Computed values

Task: estimate the SCAN result for chalcopyrite ZnGeAs₂.
Answer: theoretical bandgap energy 0.40 eV
As measured, ZnGeAs2 (I-42d) has a band gap of 1.15 eV.